Calculated properties

bond scission in Mo(PF3)6* to give Mo(PF3)5* and PF3* on a β-Mo2N(001) slab terminated by Mo and N atoms by optB88-vdW//rev-vdW-DF2 (remark: this method puts whole depositions too far uphill) => reaction energy (each species adsorbed separately) -2.41 eV
clean Ge(001)-2×1, reaction PH2C(CH3)3(g) → PH2* + C(CH3)3* (dissociative adsorption; the two halves go to the two atoms of one dimer) at whichever two nearby dimer atoms give the lowest path (bare Ge and bare Ge), 2.56 nm² cell by r²SCAN+rVV10 (remark: not checked against measurements) => adsorption energy before reaction (negative if bound) -1.56 eV, reaction energy (from the separated reactants to the product) -2.05 eV
Ru(tmm)(CO)3 adsorbed on Ru(10-15) precovered with 8.9 NH per nm², 1.69 nm² cell, tmm: trimethylenemethane by r²SCAN+rVV10//rev-vdW-DF2 (remark: the same calculation in rev-vdW-DF2 missed its lab check on clean surfaces) => adsorption energy (negative if bound) -2.31 eV
SiH2I2* → SiHI2* + H* step on PtSi(011) with Si termination, axes b < a < c, and 17.7 Pt per nm² preadsorbed, periodic surface cell of 1.58 square nanometres by rev-vdW-DF2 (remark: not checked against measurements; an adsorbed state may be short-lived; it may split as it lands; a pose with a barely broken bond is lower) => reaction energy (each species adsorbed separately) -1.18 eV
Rh substituting for one Si atom at a depth of 4.5 Å in Si-terminated IrSi(011), lattice constants ordered b < a < c by rev-vdW-DF2 (remark: a whole plane shifted sideways, so it may depend on the slab's size) => height of Rh above the clean surface's top atoms -4.46 Å, displacement of Rh from the lattice site 0.56 Å, distance from Rh to the nearest Ir 2.50 Å, distance from Rh to the nearest Si 2.70 Å, Bader charge of Rh 0.01 e, largest displacement of a host atom 0.68 Å
ScF3(100) at its fivefold site, reaction Sc(SCH3)2* + F* → Sc vacancy + ScF(SCH3)2(g) at a top Sc atom (originally bonded to 5 F), in-plane supercell area: 1.62 nm2 by RPBE//r²SCAN+rVV10 (remark: not checked against measurements; a state may be metastable; includes a rearrangement of the surface; the vacancy's form may be peculiar to r2SCAN+rVV10) => desorption energy of the etch product 3.96 eV
4H-SiC(0001), with one H on each top Si atom, etch step (*C)3Si• + Br2(g) → (*C)3SiBr + Br(g) (the dangling bond taking Br from Br2), 0.98 nm² cell by r²SCAN+rVV10 (remark: on the hexagonally stacked one of this polytype's two terraces) => length of the new Si-Br bond in the product 2.25 Å
HfO2 (polar orthorhombic Pca2₁) doped with Sc on 6.25% of the cation sublattice and charge-balanced by vacancies on 1.56% of O sites, uniform cation-plane-crossing switching path through Pbcm (oxygen crosses), (111) film, ε_biax = +2%, one quasirandom Hf30Sc2O63 cell by r2SCAN (remark: not checked against measurements) => switching barrier 186.6 meV per formula unit, energy of the reversed state relative to the start, with the dopants left in place -3.4 meV per formula unit, spontaneous polarization (half the charge switched along c) 71.9 μC/cm²
a-Ga-Zn-O (cation ratio Ga:Zn = 1:1), Ga atom (bonded to 4 O; 3.46 Å from the defect) at an O vacancy (charge 0; the missing O was bonded to 2 Ga and 1 Zn; nearest metals Ga at 1.6 Å, Zn at 1.7 Å, Ga at 2.8 Å, Zn at 3.0 Å and Ga at 3.2 Å) by r2SCAN (remark: not checked against measurements; a learned potential made the glass; with the core hole its sign may differ) => initial-state Ga 1s binding-energy shift (relative to its element's mean in the defect-free film) 0.12 eV, initial-state Ga 1s binding-energy shift (relative to the same atom without the defect) -0.11 eV
hydroxylated α-phase Al2O3(0001) at 15.3 bridging OH per nm², reaction O-ZnEt* + H2O → O-Zn(OH)* + C2H6 (co-reactant's ligand exchange; following O-H* + ZnEt2 → O-ZnEt* + C2H6; the grafted Zn is bonded to one O and two OH of the surface), computational cell spanning 1.37 nm^2 by HSE06-D3(BJ)//r²SCAN+rVV10 (remark: not checked against measurements; the reference surface relaxed to a lower form) => adsorption energy before reaction (negative if bound) -0.63 eV, reaction energy (from the separated reactants to the separated products) -0.51 eV, reaction energy (from the separated reactants to the adsorbed products, before desorption) -0.81 eV, desorption energy of the gaseous product 0.30 eV
Si on Hf's site near the interface of HfO2 on Si(001), in amorphous HfO2, 3.6 Å from interface 1 (HfO2 on the top Si(001) surface), site bonded to 8 O by HSE06 (remark: one site in one model) => net spin moment (charge state 0) 0.00 μB, length of the Si atom's shortest bond, to O (charge state 0) 1.582 Å, intrinsic atomic orbital (IAO) charge of the Si atom (charge state 0) 1.69 e
chlorinated monoclinic HfO2(-111), with 2.3 terminal Cl and 6.9 bridging Cl per nm², C atom (bonded to 3 H and O) of intact adsorbed MeOH, coverage 0.76 per nm² by PBEsol ΔSCF on r²SCAN+rVV10 geometries (remark: its lab check passed, but had no case like this) => core-level C 1s binding energy (from the vacuum level of the adsorbate-free surface, calibrated to one measured line) 292.20 eV
Hf0.5Zr0.5O2 (polar orthorhombic Pca2₁) doped with Tm on 6.25% of the cation sublattice and charge-balanced by vacancies on 1.56% of O sites, σ = 0, Hf15Zr15Tm2O63 SQS (one configuration), homogeneous P reversal through Pbcm, O anions traversing the metal planes by r²SCAN+rVV10 (remark: this method missed its lab check; real films switch at far lower fields) => intrinsic coercive field from the path's steepest slope (forward) 17.6 MV/cm, intrinsic coercive field from the path's steepest slope (backward) 15.8 MV/cm
alpha-cristobalite SiO2 (101) surface carrying 4.9 × 10¹⁴ single silanols/cm², band of the Si-O stretch of O bonded to Hf and Si (mixed with the Hf-O stretch of O bonded to Hf and Si; one mode per cell) at the reacting site after the step Hf-O-H* + HfCl4 → Hf-O-HfCl3* + HCl (earlier: HfCl4 binds at O-H and loses Cl as HCl, then H2O replaces the grafted group's Cl with OH, releasing HCl (three times)), slab model with a cell area of 1.6 nm² by r²SCAN+rVV10 (remark: not checked against measurements; the product may have lower forms) => infrared intensity (per cell, field normal to the surface) 310 km/mol
reaction Co(acac)3* → Co(acac)2* + acac* on Si-terminated CoSi2(111) precovered with 4.0 Si per nm², 1.49 nm² cell, acac: acetylacetonate by optB88-vdW//rev-vdW-DF2 (remark: the same calculation in rev-vdW-DF2 missed its lab check on clean surfaces' barriers; DFT didn't follow the whole path) => activation barrier from the adsorbed reactant 0.18 eV, energy of the transition state relative to the gas-phase reactant -1.41 eV
Hf2Si2O5N2 in the amorphous state, one He atom by PBE0-D3(BJ) on r²SCAN+rVV10 geometries (remark: not checked against measurements; a learned potential made the glass; in some cells a structure isn't fully relaxed) => barrier to diffusion (highest point of the easiest path through the glass, relative to the lowest site, median over 5 cells) 0.83 eV
AlOs in Pm-3m, Li diffusion via vacancies, substitutional on the Os site, paired with V_Os by optB86b-vdW on r²SCAN geometries (remark: not checked against measurements; an upper bound; activation energies built on it missed their lab check) => migration barrier (in all three dimensions) 2.83 eV, top of the highest hop in which the guest moves (above the lowest guest-vacancy pair) 1.19 eV
polar orthorhombic (Pca21) HfO2 with La on 6.25% of the cation sites and W on 3.12% of the cation sites, stress-free, one quasi-random Hf29La2WO64 cell by HSE06 (remark: not checked against measurements) => mean optical permittivity 4.45
a-In-Ga-O (cation ratio In:Ga = 1:5), O atom (bonded to 1 In and 2 Ga; 3.67 Å from the defect) at interstitial H (charge +1; as a hydroxyl; nearest metals Ga at 2.3 Å, Ga at 2.6 Å, Ga at 2.8 Å, Ga at 2.8 Å and Ga at 2.8 Å) by r2SCAN (remark: not checked against measurements; a learned potential made the glass; without the cell's charged background, about 0.2 eV higher per unit of positive charge; with the core hole its sign may differ) => initial-state O 1s binding-energy shift (relative to its element's mean in the defect-free film) -0.26 eV, initial-state O 1s binding-energy shift (relative to the same atom without the defect) 0.02 eV
bare Pt(111), O atom (in CO; bonded to C) of reacted Mo(CO)6 (split into C5MoO5 (on Pt) and CO (on Pt)), coverage 0.94 per nm² by r²SCAN+rVV10 (remark: other products may be lower) => bond length O-C 1.14 Å, height above the adsorbate-free surface's top heavy atom 3.1 Å
Al3Ru2 in I4/mmm, unsupported (001) film with a thickness of 2.14 nm, made, 15-atomic-layer slab, both surfaces Al-terminated, unrelaxed spacing of 1.26 Å to the subsurface Ru layer, T = 300 K, transport along [010] by PBEsol + non-self-consistent spin-orbit coupling on rescaled r²SCAN geometries (remark: not checked against measurements) => ballistic conductance per width 13.4 G₀/nm, ballistic conductance per cross-sectional area 0.487 ×10¹⁵ S/m², ratio to the bulk's ballistic conductance per area 0.992, ratio to the bulk's conductivity (at the same constant relaxation time) 1.06
C replacing N near the interface between an Al2O3 overlayer and GaN(0001), Ga-face GaN(0001)/Al2O3, interface no. 1, 1.5 Å on the GaN side by r2SCAN (remark: one site in one model; a metastable level in HSE06; includes a wider rearrangement of the stack; the same calculation in HSE06 missed its lab check) => transition level above valence band of GaN (+2/+1) 0.54 eV
β-gallia, Ge(Ga)–Mg(Ga), charge 0, on the Ga site with 4 O at 1.84 to 1.87 Å and the Ga site with 6 O at 1.94 to 2.07 Å, atom: Mg with 6 O at 1.98 to 2.12 Å, part of the defect by PBEsol ΔSCF on r²SCAN geometries (remark: such values missed their lab check, which had only other elements; the frozen core may make Mg's shifts 10 to 20% too large) => core-level Mg 2p binding-energy shift (relative to Mg on Ga's site at charge -1) 0.43 eV
ALD surface step HCOOH* + F* → HCOO* + HF* on Rh(111) with 9.9 nm⁻² of preadsorbed F, periodic surface cell of 1.01 square nanometres by rev-vdW-DF2 (remark: not checked against measurements; an adsorbed state may be short-lived) => reaction energy (each species adsorbed separately) -0.76 eV
amorphous indium gallium zinc oxide with an atomic ratio of In:Ga:Zn = 3:2:1, Ga atom (bonded to 4 O; 3.46 Å from the defect) at an O vacancy holding two H (charge 0; as two H on metals; the missing O was bonded to 3 In and 1 Ga; nearest metals In at 2.1 Å, Ga at 2.2 Å, In at 2.4 Å, In at 2.4 Å and Ga at 3.7 Å) by r2SCAN (remark: such values missed their lab check; a learned potential made the glass) => quadrupole coupling C_Q of ⁷¹Ga -11.4 MHz, field-gradient asymmetry η 0.58
hydrogen diffusion along the (10-11)[1-210] symmetric tilt grain boundary in hexagonal close-packed titanium by RPBE (remark: the same calculation in r2SCAN missed its lab check) => migration barrier of the interstitial H (along [1-210]) 0.37 eV, migration barrier of the interstitial H (along [10-1-2]) 0.51 eV
gallium(III) arsenide (GaAs), Te(As)–V(Ga), charge 0, spin 1, about C3v symmetry, nucleus: As with 4 Ga at 2.45 to 2.48 Å, 4.12 Å from the atom with the most spin, mean of 6 alike by r²SCAN on HSE06 geometries (remark: the ground state is unsure; probably depends on the cell's size) => quadrupole coupling eQVzz/h of ⁷⁵As 13.4 MHz, net spin on the atom (in its Voronoi cell) 0.044 electrons
thermal ALD of Ir on Ir(111) from Ir(hfac)(CO)2, then NH3, doses: 10 Pa for 2 s then 100 Pa for 10 s, with 5 s purges, hfac: hexafluoroacetylacetonate by a mean-field microkinetic model on r²SCAN+rVV10//rev-vdW-DF2 (worse than guessing on published processes) (remark: this model missed its lab check; the model has no sink for the precursor's carbon, so any that stays limits growth) => lowest temperature of the ALD window (scanned from 50 to 400 °C) 350 °C
exchange reaction WCl5(g) + Al(C2H5)3(g) → W(C2H5)Cl4(g) + Al(C2H5)2Cl(g) by collision theory for hard spheres 5 Å across (remark: not checked against measurements; no saddle was found, and the real rate may be far lower) => log10 of an upper bound on the rate constant in cm³ molecule⁻¹ s⁻¹ (100 °C, high-pressure limit) -9.6, log10 of an upper bound on the rate constant in cm³ molecule⁻¹ s⁻¹ (200 °C, high-pressure limit) -9.6, log10 of an upper bound on the rate constant in cm³ molecule⁻¹ s⁻¹ (300 °C, high-pressure limit) -9.5, log10 of an upper bound on the rate constant in cm³ molecule⁻¹ s⁻¹ (400 °C, high-pressure limit) -9.5
Si(100)-(2×1), with one Cl on each dimer atom, O atom (bonded to 2 Si of the surface) of reacted SOCl2 (split into Cl2S (with no bond to the surface) and O (on Si)), coverage 0.85 per nm² by PBEsol ΔSCF on r²SCAN+rVV10 geometries (remark: its lab check passed, but had no case like this; other products may be lower) => core-level O 1s binding energy (from the vacuum level of the adsorbate-free surface, calibrated to one measured line) 536.98 eV
transition state of the gas-phase ligand exchange Cu(hfac)(vtms) + BH3 → CuH(vtms) + BH2OC(CF3)(CHC(CF3)(O)), singlet path, step 2 of 2; hfac: hexafluoroacetylacetonate, vtms: vinyltrimethylsilane, SiC5H12 by ωB97X-D3(BJ) => magnitude of the imaginary frequency 32 cm-1, Cu-B distance (additional bond between the two reactants) 2.10 Å, Cu-B Mayer bond order (additional bond between the two reactants) 0.38, Cu-H distance (additional bond between the two reactants) 1.75 Å, Cu-H Mayer bond order (additional bond between the two reactants) 0.36, total Hirshfeld charge on the first reactant's atoms 0.29 e
F_S in free-standing monolayer 2H-MoS2 under 2% biaxial tensile strain by r²SCAN+rVV10 (remark: not checked against measurements) => formation energy when neutral (from F2 gas and α-S) -0.59 eV